Computed values

Compound, Case, Theory, Remark, Isotropic hyperfine interaction with the ²⁹Si nucleus [MHz], Axial spin-dipolar term b of the ²⁹Si A-tensor (A∥ = a_iso + 2b) [MHz]
silicon (Si), "substitutional S adjacent to the C interstitial (S_{Si}–C_{i}), charge +1, spin 1/2, about Cs symmetry, nucleus: Si with 4 Si at 2.35 to 2.36 Å, 3.37 Å from the atom with the most spin, mean of 2 alike", PBEsol on HSE06 geometries, another electronic state than HSE06's; the isotropic part lacks core polarization, -4.54, -2.10